Computed values

[r2SCAN ΔSCF] amorphous InGaZnO4 (cooled at 270 K/ps), O atom (of those within 4 Å) whose 1s level changes most at an O vacancy (charge 0) (remark: not checked against measurements; a learned potential made the glass; some sites may ionize in a larger cell; some sites aren't minima in HSE06; some sites include a lasting rearrangement of the glass): core-level O 1s binding-energy shift (relative to its element's mean in the defect-free film, mean over the 3 sites where it's bonded to 2 In and 2 Zn) = -0.35 eV, core-level O 1s binding-energy shift (relative to its element's mean in the defect-free film, mean over the 4 sites where it's bonded to 3 In) = -0.76 eV, core-level O 1s binding-energy shift (relative to its element's mean in the defect-free film, mean over the 3 sites where it's bonded to 1 In, 1 Ga and 1 Zn) = 0.19 eV